Computed values

We ran rev-vdW-DF2 on the reaction Sc(Me-amd)Cp2* + H* → Sc(Me-amd)(Cp)* + CpH* on Al/Sc-terminated Al3Sc(111) precovered with 6.9 H per nm² (2.03 nm² cell, Me-amd: N,N'-dimethylacetamidinate) (remark: the layer rearranges into a higher form than its reference, and a lower one may exist; the search may have missed a lower arrangement of the layer; the barrier may be too low, as DFT didn't follow the whole path; DFT didn't follow the whole path; the saddle is mainly another motion than the bond's breaking) and found that its d(Sc–C) at the transition state for the bond being cleaved is 2.52 Å, its TS C···H distance (bond formation) is 1.20 Å, its rigid-slab imaginary frequency at the first-order saddle point, given as a positive number is 83 1/cm, its transition-state net Bader charge of the adsorbate is 0.04 e and its zero-point energy contribution to the forward activation barrier is 0.02 eV.